With r2SCAN, we obtain for ErMnO3 [Pnma] a gain of the lowest order found, collinear or not, over the try's own of 0.0 meV per magnetic atom, a gain of a non-collinear order with the crystal held of 0.0 meV per magnetic atom, a gain of a non-collinear order over the lowest collinear one of 0.0 meV per magnetic atom, a gain of a non-coplanar order over the lowest flat or collinear one of 0.0 meV per magnetic atom and a lead of the lowest order, collinear or not, over parallel spins of 6 meV per magnetic atom.
Calculations on FeIrO4 [I41md] with r2SCAN+U yield a gain of the lowest order found, collinear or not, over the try's own of 0.0 meV per magnetic atom, a gain of a non-collinear order with the crystal held of 0.0 meV per magnetic atom, a gain of a non-collinear order over the lowest collinear one of 0.0 meV per magnetic atom, a gain of a non-coplanar order over the lowest flat or collinear one of 0.0 meV per magnetic atom, a lead of the lowest order, collinear or not, over parallel spins of 44 meV per magnetic atom and a magnetisation with spins free to turn of 0.00 T.